Computed values

crystal	space group	system	theory	remark	result
Ni5Al3	Cmmm	stoichiometric crystal, with the a axis shorter than b	r2SCAN + transition-state theory with r2SCAN vibrations	this method missed its lab check on diffusion in compounds; a lower path may exist	diffusion activation energy Q of Ni in the c direction at 300 °C (net atomic transport, not tracer) 3.03 eV; log10 of the mass-transport (non-tracer) diffusion coefficient of Ni along the c axis in cm²/s at 100 °C -42.1; log10 of the mass-transport (non-tracer) diffusion coefficient of Ni along the c axis in cm²/s at 300 °C -27.9; log10 of the mass-transport (non-tracer) diffusion coefficient of Ni along the c axis in cm²/s at 400 °C -23.9; D0,c(Ni), net-transport diffusivity, not tracer 0.06 cm²/s; activation volume of the non-tracer, net-transport diffusivity of Ni in the [001] direction 0.87 atomic volumes
NH2/NH-terminated β-Si3N4(0001) (6.0 NH2 nm⁻², 6.0 NH nm⁻²)	-	band of the bend of NH bonded to two Si (the 2nd highest in wavenumber of 4 such; one mode per cell) at the reacting site before the step N-HfCl3* + NH3 → N-HfCl2(NH2)* + HCl (earlier: HfCl4 binds at N-H and loses Cl as HCl), 1.5 nm² surface cell	r2SCAN+rVV10	not checked against measurements	out-of-plane IR intensity per cell 4.5 km/mol
hydroxylated wurtzite ZnO(0001), with 5.6 bridging OH per nm²	-	surface Zn atom (bonded to 3 O, and to Br of the adsorbate; 1.4 Å below the adsorbate-free surface's top heavy atom; one of 2 alike) beside reacted HBr (split into Br (on Zn) and H (on O)), coverage 0.92 per nm²	HSE06 ΔSCF on r2SCAN+rVV10 geometries	its lab check passed, but had no case like this; the slab has an unscreened polarization field; the slab's own field lowers the top's lines by roughly 0.2 eV against the substrate's; other products may be lower	ΔBE(Zn 2p3/2) vs. the substrate peak 0.56 eV
SiH3Cl* → SiH2Cl* + H* on Si-terminated C54-TiSi2(111) with 10.3 Cl/nm² preadsorbed	-	supercell area of 1.36 nm²	rev-vdW-DF2	the layer has a lower arrangement that the search missed; the surface itself rearranges; counts from the reactant's rearranged layer; the top may be too high, as its layer is in a higher form than the reactant's; may include a further rebuilding of the surface	dTS(Si-H), breaking bond 1.95 Å; transition-state imaginary-mode wavenumber with immobile slab atoms, sign dropped 433 1/cm; Q_ads^TS (Bader, net) -0.09 e; ΔE_ZPE‡ for the forward reaction -0.08 eV
4H-silicon carbide	-	B_i, 4H host, 1×10²⁰ defects per cm³ in charge state +3, scattering by free electrons and holes omitted	PBEsol (partly with r2SCAN force constants) + T-matrix and Boltzmann transport	the same calculation in r2SCAN missed its lab check on dopants that give free carriers; the defect's scattering is probably a little low; from a small supercell, whose images affect the defect strongly	average phonon-defect scattering rate at 2 THz due to force-constant changes only 0.017 ns⁻¹; average phonon-defect scattering rate at 3 THz due to force-constant changes only 0.11 ns⁻¹; average phonon-defect scattering rate at 4 THz due to force-constant changes only 0.50 ns⁻¹; average phonon-defect scattering rate at 6 THz due to force-constant changes only 5.3 ns⁻¹; average phonon-defect scattering rate at 8 THz due to force-constant changes only 58 ns⁻¹; average phonon-defect scattering rate at 12 THz due to force-constant changes only 140 ns⁻¹
amorphous mixed oxide of indium, gallium and zinc in the atomic proportions 3:2:1	-	O atom (bonded to 3 In and 1 Zn; 2.73 Å from the defect) at an O vacancy (charge 0; the missing O was bonded to 3 In and 1 Ga; nearest metals Ga at 1.4 Å, In at 1.8 Å, In at 2.3 Å, In at 2.9 Å and Ga at 3.7 Å)	HSE06 on r2SCAN geometries	such values missed their lab check; a learned potential made the glass; the structure isn't a minimum in HSE06	C_Q(¹⁷O) 4.23 MHz
an isolated pair of neutral Mn and Sn atoms	-	lowest electronic state found, relative to the separate atoms	scalar-relativistic ωB97M-V	not checked against measurements	interatomic potential energy U(r) at r = 0.3 Å 7992.2 eV; interatomic potential energy U(r) at r = 0.35 Å 5387.9 eV; interatomic potential energy U(r) at r = 0.4 Å 3768.8 eV; interatomic potential energy U(r) at r = 0.45 Å 2725.8 eV; interatomic potential energy U(r) at r = 0.5 Å 2001.1 eV; interatomic potential energy U(r) at r = 0.6 Å 1072.5 eV
bare NiAl(110)	-	surface Ni atom (bonded to 6 Al and 4 Ni, and to C of the adsorbate; level with the adsorbate-free surface's top heavy atom) beside reacted COS (split into CO (on Ni) and S (on Al and Ni)), coverage 1.08 per nm²	r2SCAN+rVV10	other products may be lower	shortest Ni–Al bond 2.48 Å; maximum bond distance r_max(Ni–Al) 2.56 Å; lower end of the Ni–Ni bond-length range 2.84 Å; length of the longest nickel–nickel bond 2.96 Å; Ni(surface)-C(adsorbate) bond distance 1.75 Å